First-principles data

Crystal & Space group & Theory & Width of hyperbolic range [eV] & Mean interband ε2 from 800 to 2500 nm \\
\hline
Ag$_{6}$YZn$_{6}$ & Immm & r2SCAN meta-GGA & 0.00 & 59 \\
PdPtRhSn & Pmmm & r2SCAN meta-GGA & 0.00 & 40 \\
CaIn3 & P63/mmc & r2SCAN meta-GGA & 0.00 & 65 \\
HfNb$_{2}$Pd & P4mm & r2SCAN meta-GGA & 0.00 & 56 \\
Mg$_{3}$PtZn & Pmmn & r2SCAN meta-GGA & 0.00 & 34 \\
BiSn$_{2}$Sr$_{2}$ & P4/mbm & r2SCAN+rVV10 & 0.00 & 23 \\
Au$_{3}$Hf$_{3}$Rh$_{2}$ & P-62m & r2SCAN meta-GGA & 0.00 & 43 \\
AgCa$_{6}$Mg$_{5}$ & Cmmm & r2SCAN meta-GGA & 0.00 & 9.5 \\
Mg5Ga4Bi & P4/mmm & r2SCAN meta-GGA & 0.00 & 49 \\
BeHf & Cmcm & r2SCAN meta-GGA & 0.00 & 32 \\
Au$_{3}$BaBi & C2/m & r2SCAN+rVV10 & 0.00 & 30 \\
BaCu$_{7}$Zn$_{5}$ & Imm2 & r2SCAN meta-GGA & 0.00 & 50 \\